DFT results

H_i near the a-HfO2/a-Al2O3 interface (0.8 Å deep in the amorphous Al2O3 measured from interface #2, number of bonds: 1 to O for charge +1 e, 2 to Hf for charge -1 e) was studied in HSE06 (remark: one site in one model; a metastable level; the H stays a proton, with its electrons on the stack's own atoms; a charge may be bound only by the small cell; its depth differs with its charge; this method missed its lab check), where its Fermi level above the amorphous HfO2 VBM at which charge states +1 and 0 have equal formation energy equals 4.95 eV, its (+1/0) charge transition level below the CBM of amorphous HfO2 equals 0.60 eV, its Fermi level above the amorphous Al2O3 VBM at which charge states +1 and 0 have equal formation energy equals 4.74 eV and its (+1/0) charge transition level below the CBM of amorphous Al2O3 equals 0.70 eV.